Calculated properties

| compound | space group | system | theory | computed lowest direct band-gap energy E_dir [eV] |
|---|---|---|---|---|
| K4NiPdS4 | C2/m | - | BLYP | 1.001 |
| Ag7Zr6F31 (silver zirconium fluoride) | R-3, #148 | uniaxial [11-20] strain of -0.5% | DD-r2SCANH | 6.777 |
| ScYAl2O6 (scandium yttrium aluminum oxide) | P-3m1, #164 | - | PBE0 | 6.732 |
| Sn3O4 | P21/c | +1.5% biaxial strain in the (100) plane | DFT-HSE06 | 2.933 |